crystal  symmetry  system  method  remark  result
monoclinic Li4MnFe3As4O16  Pm  -  r2SCAN meta-GGA  not the ground state  total magnetic moment per atom 0.61 Bohr magnetons per atom
tetragonal AuIn2  P4/nmm  neutral O_i, In-rich limit, 24-atom supercell  r²SCAN+rVV10  doubtful: it includes the strain energy of another functional's geometry  formation energy E_f -2.30 eV
trigonal Hf3WAl2C2  P3m1  Si_C (next to 3 Hf and 3 W), on 1 of 8 sublattice sites  DFT (PBEsol)  -  energy of substitution 2.62 eV
orthorhombic W2MoReS8  Pmm2  neutral V_W (site 1 of 2), 24-atom supercell, referenced to the pure elements  rev-vdW-DF2  doubtful: it includes the strain energy of another functional's geometry  formation energy E_f 5.82 eV